First-principles data

LiMg2InTe4 in I-42m | Boltzmann equation in r2SCAN+rVV10 | share of the lattice thermal conductivity that is tunnelling between modes at 300 K by the Boltzmann equation in r2SCAN 1.05 % | ratio of the best direction's lattice thermal conductivity to the worst's at 300 K by the Boltzmann equation in r2SCAN 1.22 | lattice thermal conductivity in its worst direction at 300 K by the Boltzmann equation in r2SCAN 5.49 W/(m K) | mean width of the phonons, as a share of their frequency, at 300 K by the Boltzmann equation in r2SCAN 1.23 % | mean lattice thermal conductivity in r2SCAN with dispersion forces at 300 K 5.88 W/(m K)
AgZn2InSe4 in I-42m, no. 121 | Boltzmann equation in r2SCAN | share of the lattice thermal conductivity that is tunnelling between modes at 300 K by the Boltzmann equation in r2SCAN 4.36 % | ratio of the best direction's lattice thermal conductivity to the worst's at 300 K by the Boltzmann equation in r2SCAN 1.13 | lattice thermal conductivity in its worst direction at 300 K by the Boltzmann equation in r2SCAN 2.38 W/(m K) | mean width of the phonons, as a share of their frequency, at 300 K by the Boltzmann equation in r2SCAN 2.58 % | mean lattice thermal conductivity at 300 K by the Boltzmann equation in r2SCAN 2.58 W/(m K)